Simulation summary

Compound	Case	Method	Remark	Standard Gibbs energy change at 25 °C [kJ/mol]
aqueous conversion of [Co(CN)(H2O)5]⁺ (octahedral, quartet, ligand bound by 1 C) to [Co(CN)(H2O)4]⁺ (trigonal bipyramidal, quartet, ligand bound by 1 C)	balanced by liquid water; ligand, in any protonation state: cyanide	r2SCAN-D4/SMD//B3LYP-D4 with no outer waters	not checked against measurements	15.4
aqueous conversion of [Au(C2O4)(H2O)]⁻ (linear, singlet, ligand bound by 1 carboxyl O) to [Au(C2HO4)(OH)]⁻ (linear, singlet, ligand bound by 1 carboxyl O, protonated at carboxyl O)	balanced by liquid water; ligand, in any protonation state: oxalate	ωB97M-V/SMD//B3LYP-D4 with 12 explicit outer waters and a learned potential's vibrations	not checked against measurements; unsure by about 10 kJ/mol	11.0
aqueous conversion of [VO2(H2PO4)(H2O)3] (distorted octahedral, singlet, ligand bound by 1 phosphoryl O, protonated at phosphoryl O ×2) to [VO2(H2PO4)(H2O)2] (trigonal bipyramidal, singlet, ligand bound by 1 phosphoryl O, protonated at phosphoryl O ×2)	balanced by liquid water; ligand, in any protonation state: phosphate	LC-ωPBE-D3(BJ)/SMD//B3LYP-D4 with no outer waters	not checked against measurements	-14.5
aqueous conversion of [Ni(OH)3(H2O)3] (octahedral, doublet) to [Ni(OH)3(H2O)2] (trigonal bipyramidal, quartet)	atom balance closed with H2O(liq)	r2SCAN-D4/SMD//B3LYP-D4 with no outer waters	not checked against measurements	-1.1
the aqueous conversion of [Hf(H3SiO4)(OH)(H2O)5]²⁺ (distorted pentagonal bipyramidal, singlet, ligand bound by 1 O, protonated at O ×3) to [Hf(H3SiO4)(OH)(H2O)6]²⁺ (dodecahedral, singlet, ligand bound by 1 O, protonated at O ×3)	balanced by liquid water; ligand, in any protonation state: silicate	LC-ωPBE-D3(BJ)/SMD//B3LYP-D4 with no outer waters	not checked against measurements	15.2
aqueous conversion of [MoO2(C2H3O2)(OH)(H2O)2] (distorted octahedral, singlet, ligand bound by 1 carboxyl O) to [MoO2(C2H3O2)(OH)] (trigonal bipyramidal, singlet, ligand bound by 2 carboxyl O)	balanced by liquid water; ligand, in any protonation state: acetate	ωB97M-V/SMD//B3LYP-D4 with no outer waters	not checked against measurements	-4.8
aqueous conversion of [Bi(C6H5O7)(H2O)4] (distorted capped trigonal prismatic, singlet, ligand bound by 1 alcohol O and 2 carboxyl O, protonated at carboxyl O) to [Bi(C6H5O7)(H2O)2] (square pyramidal, singlet, ligand bound by 1 alcohol O and 2 carboxyl O, protonated at carboxyl O)	balanced by liquid water; ligand, in any protonation state: citrate	PBE0-D3(BJ)/SMD//B3LYP-D4 with no outer waters	not checked against measurements	-7.3
aqueous conversion of [SrF(OH)(H2O)6] (distorted dodecahedral, singlet) to [SrF(OH)(H2O)5] (capped trigonal prismatic, singlet)	atom balance closed with H2O(liq)	r2SCAN-D4/SMD//B3LYP-D4 with no outer waters	not checked against measurements	5.4
the aqueous conversion of [In(C3H6NO2)(H2O)4]²⁺ (octahedral, singlet, ligand bound by 1 amine N and 1 carboxyl O) to [In(C3H7NO2)(OH)(H2O)4]²⁺ (octahedral, singlet, ligand bound by 1 carboxyl O, protonated at amine N)	balanced by liquid water; ligand, in any protonation state: L-alaninate	PBE0-D3(BJ)/SMD//B3LYP-D4 with no outer waters	not checked against measurements	5.2
aqueous conversion of [Mn(NO3)(OH)(H2O)4] (octahedral, sextet, ligand bound by 1 O) to [Mn(NO3)(OH)(H2O)3] (octahedral, sextet, ligand bound by 2 O)	balanced by liquid water; ligand, in any protonation state: nitrate	r2SCAN-D4/SMD//B3LYP-D4 with no outer waters	not checked against measurements	-2.8
the aqueous conversion of [Al(C3H3O4)(H2O)4]²⁺ (octahedral, singlet, ligand bound by 2 carboxyl O, protonated at carboxyl O) to [Al(C3H3O4)(H2O)5]²⁺ (octahedral, singlet, ligand bound by 1 carboxyl O, protonated at carboxyl O)	balanced by liquid water; ligand, in any protonation state: malonate	LC-ωPBE-D3(BJ)/SMD//B3LYP-D4 with no outer waters	not checked against measurements	-0.2
aqueous conversion of [Ga(C2H3N3)(OH)(H2O)4]²⁺ (octahedral, singlet, ligand bound by 1 ring N, protonated at ring N) to [Ga(C2H3N3)(OH)(H2O)3]²⁺ (trigonal bipyramidal, singlet, ligand bound by 1 ring N, protonated at ring N)	balanced by liquid water; ligand, in any protonation state: 1,2,3-triazole	PBE0-D3(BJ)/SMD//B3LYP-D4 with no outer waters	not checked against measurements	12.8
aqueous conversion of [Ti(SO4)(H2O)5]²⁺ (pentagonal bipyramidal, singlet, ligand bound by 2 sulfuryl O) to [Ti(HSO4)(OH)(H2O)5]²⁺ (pentagonal bipyramidal, singlet, ligand bound by 1 sulfuryl O, protonated at sulfuryl O)	balanced by liquid water; ligand, in any protonation state: sulfate	LC-ωPBE-D3(BJ)/SMD//B3LYP-D4 with no outer waters	not checked against measurements	22.6
aqueous conversion of [Ti(C6H5O)(OH)3(H2O)] (distorted trigonal bipyramidal, singlet, ligand bound by 1 phenolic O) to [Ti(C6H6O)(OH)4] (trigonal bipyramidal, singlet, ligand bound by 1 phenolic OH)	balanced by liquid water; ligand, in any protonation state: phenolate	PBE0-D3(BJ)/SMD//B3LYP-D4 with no outer waters	not checked against measurements	18.1
the aqueous conversion of [ZnF(H2O)5]⁺ (octahedral, singlet) to [ZnF(H2O)3]⁺ (tetrahedral, singlet)	balanced by liquid water	r2SCAN-D4/SMD//B3LYP-D4 with no outer waters	not checked against measurements	22.2
the aqueous conversion of [Fe(C2H3O2)(H2O)5]²⁺ (octahedral, sextet, ligand bound by 1 carboxyl O) to [Fe(C2H3O2)(H2O)4]²⁺ (octahedral, sextet, ligand bound by 2 carboxyl O)	balanced by liquid water; ligand, in any protonation state: acetate	PBE0-D3(BJ)/SMD//B3LYP-D4 with no outer waters	not checked against measurements	12.0